DFT results

We ran r2SCAN meta-GGA on CuB3S4 in C2/m, monoclinic and found that its bulk modulus K is 86 GPa. When the (310) facet of CuNi2O4 in Fd-3m, cubic is calculated with r2SCAN meta-GGA, the surface energy σ is 1.34 J/m2.